Computed values

GeTe (R-3m) was studied in r²SCAN+rVV10, where its V_zz at the Ge nucleus equals -4.26 ×10²¹ V/m², its (V_xx − V_yy)/V_zz at the Ge site equals 0.00, its absolute value of the nuclear quadrupole coupling constant of germanium equals 20.2 MHz, its max. NQR freq. (Ge) equals 3.37 MHz, its V_zz at the Te nucleus equals -11.2 ×10²¹ V/m² and its (V_xx − V_yy)/V_zz at the Te site equals 0.00.

Within r²SCAN+U, Cr1 F6 Ti1 (I4/mmm, #139) is found to have a V_zz at the Cr nucleus of -8.68 ×10²¹ V/m², a (V_xx − V_yy)/V_zz at the Cr site of 0.01, an absolute value of the nuclear quadrupole coupling constant of chromium of 31.5 MHz, a max. NQR freq. (Cr) of 15.7 MHz, a V_zz at the Ti nucleus of -4.30 ×10²¹ V/m² and a (V_xx − V_yy)/V_zz at the Ti site of 0.00.

Within r2SCAN, Y2NS (P63/mmc) is found to have a V_zz at the S nucleus of 2.74 ×10²¹ V/m², a (V_xx − V_yy)/V_zz at the S site of 0.00, an absolute value of the nuclear quadrupole coupling constant of sulfur of 4.60 MHz and a max. NQR freq. (S) of 2.30 MHz.

Within r²SCAN+rVV10, At1 O2 Ta1 (Cmcm, #63) is found to have a V_zz at the Ta nucleus of -51.5 ×10²¹ V/m², a (V_xx − V_yy)/V_zz at the Ta site of 0.57, an absolute value of the nuclear quadrupole coupling constant of tantalum of 3950 MHz, a max. NQR freq. (Ta) of 818 MHz, a V_zz at the At nucleus of -79.5 ×10²¹ V/m² and a (V_xx − V_yy)/V_zz at the At site of 0.03.

Cs1 Ge1 O2 Se1 Tl1 (P-1, #2) was studied in r²SCAN+rVV10, where its V_zz at the Cs nucleus equals 2.36 ×10²¹ V/m², its (V_xx − V_yy)/V_zz at the Cs site equals 0.35, its absolute value of the nuclear quadrupole coupling constant of cesium equals 0.196 MHz, its max. NQR freq. (Cs) equals 0.041 MHz, its V_zz at the Tl nucleus equals -15.3 ×10²¹ V/m² and its (V_xx − V_yy)/V_zz at the Tl site equals 0.84.

Within r2SCAN, Co1 Ge1 Ta1 (Pnma, #62) is found to have a V_zz at the Ta nucleus of -12.6 ×10²¹ V/m², a (V_xx − V_yy)/V_zz at the Ta site of 0.65, an absolute value of the nuclear quadrupole coupling constant of tantalum of 967 MHz, a max. NQR freq. (Ta) of 198 MHz, a V_zz at the Co nucleus of 1.98 ×10²¹ V/m² and a (V_xx − V_yy)/V_zz at the Co site of 0.34.

Within r2SCAN, Au4 Ba3 Ca2 Mg2 (P-3m1, #164) is found to have a V_zz at the Ca nucleus of 0.90 ×10²¹ V/m², a (V_xx − V_yy)/V_zz at the Ca site of 0.00, an absolute value of the nuclear quadrupole coupling constant of calcium of 0.887 MHz, a max. NQR freq. (Ca) of 0.190 MHz, a V_zz at the Mg nucleus of 2.11 ×10²¹ V/m² and a (V_xx − V_yy)/V_zz at the Mg site of 0.00.

Within r²SCAN+rVV10, Ag2 Ge1 Hg1 Se3 Te1 (Cm, #8) is found to have a V_zz at the Ag nucleus of -6.14 ×10²¹ V/m², a (V_xx − V_yy)/V_zz at the Ag site of 0.55, a V_zz at the Ge nucleus of -1.13 ×10²¹ V/m², a (V_xx − V_yy)/V_zz at the Ge site of 0.63, an absolute value of the nuclear quadrupole coupling constant of germanium of 5.36 MHz and a max. NQR freq. (Ge) of 0.864 MHz.